Task: estimate the MACE-MPA-0 (machine-learned potential) result for SrEuCa12 in R-3, #148.
Answer: E_f 0.0 eV per atom

Task: estimate the r2SCAN result for K2In2IBr5 in P1, #1.
Answer: volume per atom 38 Å³/atom

Task: estimate the vdW-DF-cx result for V_{Ti}⁰ (site 3 of 3) in Ti5Ta3C4 in R3m, #160 (24-atom supercell) (remark: doubtful: the average over energy may be far from the value at the Fermi level itself, and can even change the other way).
Answer: D(E) averaged from about 0.4 eV below to about 0.4 eV above E_F 0.617 states/eV per atom

Q: What does LDA give for the (100) IrRh2Zn surface in I4/mmm, #139 (film thickness 7.6 Å)?
A: The D(E) averaged from about 0.2 eV below to about 0.2 eV above E_F is 1.157 states/eV per atom.